DFT results

[PET-MAD-S 1.6 (machine-learned potential)] Mg3ZnCd2S3Se3 (space group Cm), +1.5% uniaxial strain along [010]: strain energy Es = 0.923 meV per atom, uniaxial tensile stress (negative in compression) = 0.802 GPa
[PBEsol] AgP2 (space group #14) (remark: doubtful): CBM effective mass = 0.39 m_e
[AM05] hexagonal CdTe: incompressibility = 36 GPa [expt.: CdTe (zincblende, F-43m): bulk modulus 42 GPa]
[r2SCAN] ordered Sn0.5Ge0.5 (space group #44), +1% strain applied along the [010] axis: a = 4.321 Å, lattice constant b = 4.378 Å, lattice parameter c = 18.39 Å, crystallographic density Dx = 5.480 g/cm3, nearest-neighbor distance averaged over all atoms = 2.620 Å, d_min(Ge–first shell) = 2.546 Å